HSE06 on r2SCAN geometries predicts that an O atom (bonded to 3 Ga; 3.01 Å from the defect) at an O vacancy (charge 0; the missing O was bonded to 3 Ga; nearest metals Ga at 1.7 Å, Ga at 2.2 Å, Ga at 2.2 Å, Ga at 3.4 Å and Ga at 3.5 Å) in amorphous In-Ga mixed oxide with a molar In-to-Ga ratio of 1:5 (remark: such values missed their lab check; a learned potential made the glass; includes a lasting rearrangement of the glass) has a NQCC C_Q for ¹⁷O of 4.84 MHz. LAK on r2SCAN geometries predicts that an O atom (bonded to 2 In and 2 Zn; 2.77 Å from the defect) at interstitial H (charge -1; as a hydroxyl; nearest metals Zn at 2.5 Å, Zn at 2.5 Å, In at 2.7 Å, In at 2.9 Å and Zn at 3.0 Å) in amorphous In-Zn mixed oxide with a molar In-to-Zn ratio of 1:2 (remark: such values missed their lab check; a learned potential made the glass; it may ionize in a larger cell; metals trap two of the electrons, and in HSE06 such forms are almost never as stable as charge +1; includes a lasting rearrangement of the glass) has a NQCC C_Q for ¹⁷O of -1.84 MHz.